Within hybrid DFT (HSE06), LaPd2Al in R-3m (remark: without LO-TO splitting) is found to have a highest optical phonon frequency at Γ of 276 1/cm. YPd₂Al in R3̄m was studied in DFT (PBEsol) (remark: without LO-TO splitting), where its highest optical phonon frequency at Γ equals 299 1/cm. Within DFT (PBEsol), Cs₂Bi₂O₅ in P1 (-0.75% uniaxial strain along [100]) (remark: without LO-TO splitting) is found to have a highest optical phonon frequency at Γ of 540 1/cm. CsRb₂VO₄ in I4̄2m (at 2.5 GPa) was studied in r²SCAN+D3(BJ)-ATM (remark: without LO-TO splitting), where its highest optical phonon frequency at Γ equals 843 1/cm. InGa₂Sb₃ in Imm2 was studied in DFT (r2SCAN) (remark: without LO-TO splitting), where its highest optical phonon frequency at Γ equals 216 1/cm. Within CHGNet 0.3.0 (machine-learned potential), HfNbSi₂O₇ in C2 (on the lattice of HfVSi2O7) (remark: without LO-TO splitting) is found to have a highest optical phonon frequency at Γ of 1067 1/cm. Within PET-OMAD-S (machine-learned potential), AuBi in Cmcm (remark: without LO-TO splitting) is found to have a highest optical phonon frequency at Γ of 154 1/cm. Ga₂Al₃As₄P in R3m was studied in DFT (r2SCAN) (remark: without LO-TO splitting), where its highest optical phonon frequency at Γ equals 439 1/cm.